Computed values

Formula	Symmetry	System	Method	Remark	E_rel (reference: Cm ordering, 42% unlike pairs) [meV per atom]
Be2ZnCd2SSe4	Cm, No. 8	67% unlike-species pairs, Cm ordering	DFT (PBEsol)	-	-5.970
Ga2AlB2As5	P1, No. 1	-	HSE06 hybrid DFT	doubtful: it includes the strain energy of another functional's geometry	-2.422